Computed values

r²SCAN+rVV10 predicts that C6H7NS [Pc] has an electrons per atom (filled shells, S 3p) of 4.5 and a band centre from the valence band top (filled shells, S 3p) of -1.58 eV.
r²SCAN+rVV10 gives KNa2YBr6 [R3] an electrons per atom (filled shells, K 3p) of 6.0, a band centre from the valence band top (filled shells, K 3p) of -11.52 eV, an electrons per atom (filled shells, Y 4d) of 1.6, an electrons per atom (filled shells, Br 4p) of 5.6 and a band centre from the valence band top (filled shells, Br 4p) of -0.92 eV.
r²SCAN+U predicts that Na2Mn2Si2O7 [P21/c] has an electrons per atom (filled shells, Mn 3d) of 5.2, a band centre from the valence band top (filled shells, Mn 3d) of -2.29 eV, an electrons per atom (filled shells, Si 3p) of 0.9, a band centre from the valence band top (filled shells, Si 3p) of -5.30 eV, an electrons per atom (filled shells, O 2p) of 5.2 and a band centre from the valence band top (filled shells, O 2p) of -3.81 eV.
r2SCAN meta-GGA gives LaFeNi [Imma] an electrons per atom (filled shells, Fe 3d) of 6.7 and a band centre from the Fermi level (filled shells, Fe 3d) of -2.66 eV.
r2SCAN meta-GGA gives CeCu4Al8 [I4/mmm] an electrons per atom (filled shells, Al 3p) of 2.3 and a band centre from the Fermi level (filled shells, Al 3p) of -4.25 eV.
r2SCAN meta-GGA gives Ba2Pt2GaSn3 [Cm] an electrons per atom (filled shells, Ga 4p) of 2.4, a band centre from the Fermi level (filled shells, Ga 4p) of -2.94 eV, an electrons per atom (filled shells, Sn 5s) of 1.5, a band centre from the Fermi level (filled shells, Sn 5s) of -7.30 eV, an electrons per atom (filled shells, Sn 5p) of 3.0 and a band centre from the Fermi level (filled shells, Sn 5p) of -2.91 eV.
r2SCAN meta-GGA predicts that BaHgO2 [P6322] has an electrons per atom (filled shells, Ba 5p) of 5.9, a band centre from the valence band top (filled shells, Ba 5p) of -10.72 eV, an electrons per atom (filled shells, Hg 5d) of 9.6, a band centre from the valence band top (filled shells, Hg 5d) of -6.02 eV, an electrons per atom (filled shells, O 2p) of 5.3 and a band centre from the valence band top (filled shells, O 2p) of -1.39 eV.
r²SCAN+U gives FrNpBr6 [R-3m] an electrons per atom (filled shells, Np 6d) of 2.4, an electrons per atom (filled shells, Np 5f) of 3.8, a band centre from the valence band top (filled shells, Np 5f) of -1.38 eV, an electrons per atom (filled shells, Br 4p) of 5.2 and a band centre from the valence band top (filled shells, Br 4p) of -1.43 eV.
r2SCAN meta-GGA gives Ti4AgBi [Cmmm] an electrons per atom (filled shells, Bi 6p) of 3.8 and a band centre from the Fermi level (filled shells, Bi 6p) of -3.92 eV.
r2SCAN meta-GGA gives Bi2(SO4)3 [R-3] an electrons per atom (filled shells, Bi 6s) of 1.9, a band centre from the valence band top (filled shells, Bi 6s) of -7.85 eV, an electrons per atom (filled shells, Bi 6p) of 1.1, a band centre from the valence band top (filled shells, Bi 6p) of -5.49 eV, an electrons per atom (filled shells, S 3p) of 1.2 and a band centre from the valence band top (filled shells, S 3p) of -6.10 eV.
r2SCAN meta-GGA predicts that YSc2Cu4Ge4 [Immm] has an electrons per atom (filled shells, Y 4d) of 2.3, a band centre from the Fermi level (filled shells, Y 4d) of -2.75 eV, an electrons per atom (filled shells, Sc 3d) of 1.9, a band centre from the Fermi level (filled shells, Sc 3d) of -2.24 eV, an electrons per atom (filled shells, Cu 3d) of 9.7 and a band centre from the Fermi level (filled shells, Cu 3d) of -3.52 eV.
r2SCAN meta-GGA gives Ba3Cu2Zn [P4/mmm] an electrons per atom (filled shells, Ba 5p) of 6.0, a band centre from the Fermi level (filled shells, Ba 5p) of -14.14 eV, an electrons per atom (filled shells, Cu 3d) of 9.9, a band centre from the Fermi level (filled shells, Cu 3d) of -2.66 eV, an electrons per atom (filled shells, Zn 3d) of 10 and a band centre from the Fermi level (filled shells, Zn 3d) of -7.20 eV.
r²SCAN+rVV10 gives Tl3La2CeS6 [C2/m] an electrons per atom (filled shells, Ce 5d) of 1.7, an electrons per atom (filled shells, Ce 4f) of 1.2, a band centre from the valence band top (filled shells, Ce 4f) of -0.28 eV, an electrons per atom (filled shells, S 3p) of 4.6 and a band centre from the valence band top (filled shells, S 3p) of -3.08 eV.
r2SCAN meta-GGA gives CaPtCd [Pnma] an electrons per atom (filled shells, Pt 5d) of 9.5, a band centre from the Fermi level (filled shells, Pt 5d) of -2.83 eV, an electrons per atom (filled shells, Cd 4d) of 10 and a band centre from the Fermi level (filled shells, Cd 4d) of -9.02 eV.
r2SCAN meta-GGA predicts that ScHfGa3 [Cmcm] has an electrons per atom (filled shells, Ga 4p) of 2.3 and a band centre from the Fermi level (filled shells, Ga 4p) of -3.48 eV.
r²SCAN+rVV10 predicts that C8H11ClN4S [P-1] has an electrons per atom (filled shells, C 2p) of 2.6, a band centre from the valence band top (filled shells, C 2p) of -5.74 eV, an electrons per atom (filled shells, H 1s) of 0.7, a band centre from the valence band top (filled shells, H 1s) of -5.75 eV, an electrons per atom (filled shells, N 2p) of 3.4 and a band centre from the valence band top (filled shells, N 2p) of -4.08 eV.
r2SCAN meta-GGA predicts that AgGa(SeO4)2 [P-3] has an electrons per atom (filled shells, Se 4p) of 1.4, a band centre from the valence band top (filled shells, Se 4p) of -5.93 eV, an electrons per atom (filled shells, O 2p) of 4.8 and a band centre from the valence band top (filled shells, O 2p) of -2.87 eV.
r²SCAN+U gives K2BaPuBr8 [P2/m] an electrons per atom (filled shells, K 3p) of 6.0, a band centre from the valence band top (filled shells, K 3p) of -12.38 eV, an electrons per atom (filled shells, Ba 5p) of 6.0, a band centre from the valence band top (filled shells, Ba 5p) of -11.79 eV, an electrons per atom (filled shells, Pu 6d) of 2.2 and an electrons per atom (filled shells, Pu 5f) of 4.9.
r2SCAN meta-GGA gives HfTa8Nb2 [C2/m] an electrons per atom (filled shells, Hf 5d) of 3.1, a band centre from the Fermi level (filled shells, Hf 5d) of -1.65 eV, an electrons per atom (filled shells, Ta 5d) of 4.0, a band centre from the Fermi level (filled shells, Ta 5d) of -1.68 eV, an electrons per atom (filled shells, Nb 4d) of 4.3 and a band centre from the Fermi level (filled shells, Nb 4d) of -1.73 eV.
r2SCAN meta-GGA gives La2N2Se [C2/c] an electrons per atom (filled shells, Se 4p) of 4.6 and a band centre from the valence band top (filled shells, Se 4p) of -3.16 eV.
r2SCAN meta-GGA gives LaCuAs [P63/mmc] an electrons per atom (filled shells, La 5d) of 2.3, a band centre from the Fermi level (filled shells, La 5d) of -2.34 eV, an electrons per atom (filled shells, La 4f) of 0.2, a band centre from the Fermi level (filled shells, La 4f) of -2.33 eV, an electrons per atom (filled shells, Cu 3d) of 9.7 and a band centre from the Fermi level (filled shells, Cu 3d) of -3.56 eV.
r²SCAN+rVV10 gives Ni5SnS2 [I4/mmm] an electrons per atom (filled shells, Ni 3d) of 8.8, a band centre from the Fermi level (filled shells, Ni 3d) of -2.23 eV, an electrons per atom (filled shells, Sn 5s) of 1.4, a band centre from the Fermi level (filled shells, Sn 5s) of -9.04 eV, an electrons per atom (filled shells, Sn 5p) of 3.0 and a band centre from the Fermi level (filled shells, Sn 5p) of -4.87 eV.
r²SCAN+rVV10 gives K3La2PaSe6 [C2/m] an electrons per atom (filled shells, Pa 5f) of 1.9, a band centre from the Fermi level (filled shells, Pa 5f) of -1.11 eV, an electrons per atom (filled shells, Se 4p) of 4.7 and a band centre from the Fermi level (filled shells, Se 4p) of -3.81 eV.
r2SCAN meta-GGA gives Fe5IrPt4 [Pmmm] an electrons per atom (filled shells, Fe 3d) of 6.5, a band centre from the Fermi level (filled shells, Fe 3d) of -3.86 eV, an electrons per atom (filled shells, Ir 5d) of 8.1, a band centre from the Fermi level (filled shells, Ir 5d) of -3.42 eV, an electrons per atom (filled shells, Pt 5d) of 9.0 and a band centre from the Fermi level (filled shells, Pt 5d) of -4.17 eV.